First-principles data

product complex (PC) for the abstraction WOF4(g) + SiH3(g) → WOF3(g) + SiH3F(g), spin-1/2 state
functional: ωB97X-D3(BJ)
W–F separation for the bond that undergoes scission in the reaction: 2.22 Å
Mayer bond order (MBO) of the W–F bond cleaved during the reaction: 0.24
d(Si–F) for the bond formed by the reaction: 1.67 Å
Mayer bond order (MBO) of the Si–F bond created during the reaction: 0.81

α-cristobalite SiO2(101) surface with 4.9 single silanol groups/nm², reaction O-Zr(MeCp)2(OMe)* + H2O → O-Zr(MeCp)2(OH)* + MeOH (co-reactant's ligand exchange; following O-H* + Zr(MeCp)2Me(OMe) → O-Zr(MeCp)2(OMe)* + CH4; the grafted Zr is bonded to one O of the surface), lateral cell size 1.63 nm²
functional: r2SCAN+rVV10
ZPE contribution to E_a (from the adsorbed state): -0.08 eV
ZPE correction to the TS energy (relative to separated reactants): 0.02 eV
change in zero-point energy upon adsorption, before any reaction: 0.11 eV
vibrational zero-point energy of the separated products relative to the separated reactants: 0.06 eV